Computed values

1. ferroelectric orthorhombic hafnium(IV) oxide, Zr at the Hf position paired with F at the O position, charge 0, spin 1/2, on the O site with 3 Hf at a mean 2.10 Å, about C1 symmetry, nucleus: Hf with 7 O at 2.04 to 2.26 Å, 3.48 Å from the atom with the most spin: r2SCAN on HSE06 geometries (remark: hardly checked against measurements for such a metal; the electron may be partly the host's own; the isotropic part lacks core polarization) isotropic hyperfine coupling constant of ¹⁷⁷Hf 6.38 MHz, dipolar ¹⁷⁷Hf hyperfine coupling constant T (A∥ = a_iso + 2T) -0.24 MHz